Y₃Pd₄Si₄ (yttrium palladium silicide) (space group Immm, no. 71) by r²SCAN → nearest neighbours (Si–Si) 2.35 Å, nearest neighbours (Pd–Si) 2.38 Å, nearest neighbours (Y–Pd) 3.09 Å, nearest neighbours (Y–Si) 3.11 Å
HfFeGa intermetallic (space group Amm2, no. 38) by r²SCAN → nearest neighbours (Fe–Fe) 2.42 Å, nearest neighbours (Fe–Ga) 2.46 Å, nearest neighbours (Hf–Ga) 2.89 Å, nearest neighbours (Hf–Fe) 2.91 Å
AuAs₃ (gold arsenide) (space group Pmm2, no. 25) by r²SCAN → nearest neighbours (As–As) 2.46 Å, nearest neighbours (Au–As) 2.68 Å
RhIrIn₂ intermetallic (space group Pmmm, no. 47) by r²SCAN → nearest neighbours (Rh–In) 2.78 Å, nearest neighbours (Ir–In) 2.80 Å
V2W3Mo (space group C2/m) by r²SCAN → nearest neighbours (V–V) 2.63 Å, nearest neighbours (V–Mo) 2.65 Å, nearest neighbours (V–W) 2.66 Å, nearest neighbours (W–Mo) 2.69 Å
CaLa₅S₆ (calcium lanthanum sulfide) (space group C2/m, no. 12) by r2SCAN+rVV10 → nearest neighbours (Ca–S) 2.85 Å, nearest neighbours (La–S) 2.92 Å
Ag₂Au₂Al intermetallic (space group Cmc2₁, no. 36) by r²SCAN → nearest neighbours (Au–Al) 2.65 Å, nearest neighbours (Ag–Al) 2.72 Å, nearest neighbours (Ag–Au) 2.78 Å
BaSrSi (barium strontium silicide) (space group Pnma, no. 62) by r²SCAN → nearest neighbours (Sr–Si) 3.23 Å, nearest neighbours (Ba–Si) 3.39 Å
Ba₃In₂NpO₉ (barium indium neptunium oxide) (space group P3̄m1, no. 164) by r2SCAN+U → nearest neighbours (Np–O) 2.06 Å, nearest neighbours (In–O) 2.10 Å, nearest neighbours (Ba–O) 2.84 Å
BaBiF6 (space group R-3m) by r²SCAN → nearest neighbours (Bi–F) 2.13 Å, nearest neighbours (Ba–F) 2.80 Å
Y₂IrAg intermetallic (space group Fm3̄m, no. 225) by r²SCAN → nearest neighbours (Y–Ag) 3.03 Å, nearest neighbours (Y–Ir) 3.03 Å
Cs3SrCu2Br9 (space group P-3m1) by r2SCAN+rVV10 → nearest neighbours (Cu–Br) 2.56 Å, nearest neighbours (Sr–Br) 2.94 Å, nearest neighbours (Cs–Br) 3.75 Å
Cs₃RbAg₂F₉ (cesium rubidium silver fluoride) (space group P3̄m1, no. 164) by r²SCAN → nearest neighbours (Ag–F) 2.10 Å, nearest neighbours (Rb–F) 2.61 Å, nearest neighbours (Cs–F) 3.13 Å
Fr₂CoMnS₄ (francium cobalt manganese sulfide) (space group Fddd, no. 70) by r2SCAN+rVV10 → nearest neighbours (Co–S) 2.20 Å, nearest neighbours (Mn–S) 2.23 Å, nearest neighbours (Fr–S) 3.57 Å
KTlWS₄ (potassium thallium tungsten sulfide) (space group P2₁/m, no. 11) by r2SCAN+rVV10 → nearest neighbours (W–S) 2.19 Å, nearest neighbours (K–S) 3.13 Å, nearest neighbours (Tl–S) 3.22 Å
SrRhSn intermetallic (space group P4/nmm, no. 129) by r²SCAN → nearest neighbours (Rh–Sn) 2.68 Å, nearest neighbours (Sr–Rh) 3.27 Å